Task: estimate the learned potential, on a structure that it relaxed and DFT didn't result for the (001) surface of LaFeCoP2 [I-4m2].
Answer: MLIP adsorption energy of N (MLIP-relaxed structure, no DFT relaxation) -0.59 eV

Task: estimate the learned potential, on a structure that it relaxed and DFT didn't result for orthorhombic Sc₃NiC₄ (112) [Immm].
Answer: MLIP adsorption energy of N (MLIP-relaxed structure, no DFT relaxation) -0.59 eV